Calculated properties

When the W/o-Hf0.5Zr0.5O2/W stack in short circuit ((001)-oriented Pca2_1 film, (110)-oriented metal) (8 cation planes thick, ordered alloy, bcc W strained to fit the film, abrupt single-domain model, polarization counted from cubic fluorite, with 1 O removed for each outermost cation at its top interface, polarized toward the top interface) is calculated with PBEsol with a finer k-mesh on r2SCAN+rVV10 geometries (remark: the same calculation in HSE06 missed its lab check), the n-type SBH (polarization away from the interface) is 1.17 eV, the electron injection barrier at the electrode to which the polarization points is 0.39 eV, the hole SBH at the interface on the tail side of the polarization vector is 2.84 eV and the p-type SBH (polarization into the interface) is 3.61 eV. When a ferroelectric o-phase (Pca21) Hf0.5Zr0.5O2 (001) layer between two grounded Nb-terminated NbN (111) contacts (8 cation planes thick, ordered alloy, rock-salt NbN strained to fit the film, abrupt single-domain model, polarization counted from cubic fluorite) is calculated with RPBE on r2SCAN+rVV10 geometries (remark: the same calculation in HSE06 missed its lab check; an electrode reconstructed; a band edge may be pinned at the Fermi level), the n-type SBH (polarization away from the interface) is 0.84 eV, the electron injection barrier at the electrode to which the polarization points is 0.29 eV, the hole SBH at the interface on the tail side of the polarization vector is 3.29 eV and the p-type SBH (polarization into the interface) is 3.85 eV. We ran r2SCAN+rVV10 on the Ru/o-Hf0.5Zr0.5O2/Ru stack in short circuit ((111)-oriented Pca2_1 film, (0001)-oriented metal) (8 cation planes thick, ordered alloy, hcp Ru strained to fit the film, abrupt single-domain model, polarization counted from cubic fluorite) (remark: the same calculation in HSE06 missed its lab check) and found that its n-type SBH (polarization away from the interface) is 1.83 eV, its electron injection barrier at the electrode to which the polarization points is 2.05 eV, its hole SBH at the interface on the tail side of the polarization vector is 2.76 eV and its p-type SBH (polarization into the interface) is 2.54 eV. We ran PBEsol on r2SCAN+rVV10 geometries on a short-circuited Al(111)/wurtzite Al0.67Sc0.33N(0001)/Al(111) capacitor (8 cation planes thick, ordered alloy with zigzag chains of the rarer cation, fcc Al strained to fit the film, abrupt single-domain model, with 1/3 N removed and 1/3 O added for each outermost cation at its top interface, polarized away from the top interface) (remark: the same calculation in HSE06 missed its lab check) and found that its n-type SBH (polarization away from the interface) is 0.62 eV, its electron injection barrier at the electrode to which the polarization points is 0.85 eV, its hole SBH at the interface on the tail side of the polarization vector is 2.22 eV and its p-type SBH (polarization into the interface) is 1.99 eV. When a short-circuited Pt(111)/wurtzite Al0.67Sc0.33N(0001)/Pt(111) capacitor (8 cation planes thick, ordered alloy with zigzag chains of the rarer cation, fcc Pt strained to fit the film, abrupt single-domain model) is calculated with spin-polarized r2SCAN+rVV10 on geometries relaxed without spin (remark: the same calculation in HSE06 missed its lab check), the n-type SBH (polarization away from the interface) is 1.87 eV, the electron injection barrier at the electrode to which the polarization points is 2.22 eV, the hole SBH at the interface on the tail side of the polarization vector is 1.48 eV and the p-type SBH (polarization into the interface) is 1.12 eV. When tetragonal-phase (P4mm) PbTiO3(001) with RuO2-terminated SrRuO3(001) top and bottom contacts shorted together (25 cation planes thick, ending in PbO, cubic perovskite SrRuO3 strained to fit the film, abrupt single-domain model) is calculated with LDA on r2SCAN+rVV10 geometries (remark: the same calculation in HSE06 missed its lab check; carriers spilled into the film in r2SCAN+rVV10, so barriers and fields reflect a pinned band edge, not the interface), the n-type SBH (polarization away from the interface) is 1.00 eV, the electron injection barrier at the electrode to which the polarization points is -0.16 eV, the hole SBH at the interface on the tail side of the polarization vector is 0.60 eV and the p-type SBH (polarization into the interface) is 1.76 eV. We ran TASK on r2SCAN+rVV10 geometries on the Pt(001)/P4mm-PbTiO3(001)/Pt(001) junction in short circuit (16 cation planes thick, ending in TiO2 below and PbO above, fcc Pt strained to fit the film, abrupt single-domain model, polarized toward the top interface) (remark: the same calculation in HSE06 missed its lab check) and found that its n-type SBH (polarization away from the interface) is 1.24 eV, its electron injection barrier at the electrode to which the polarization points is 1.12 eV, its hole SBH at the interface on the tail side of the polarization vector is 1.32 eV and its p-type SBH (polarization into the interface) is 1.43 eV. We ran PBEsol with a finer k-mesh on r2SCAN+rVV10 geometries on a wurtzite-type AlN(0001) capacitor with Ti-terminated TiN(111) electrodes at zero bias (10 cation planes thick, rock-salt TiN strained to fit the film, abrupt single-domain model) (remark: the same calculation in HSE06 missed its lab check; sensitive to spin) and found that its n-type SBH (polarization away from the interface) is 1.80 eV, its electron injection barrier at the electrode to which the polarization points is 2.12 eV, its hole SBH at the interface on the tail side of the polarization vector is 2.43 eV and its p-type SBH (polarization into the interface) is 2.11 eV.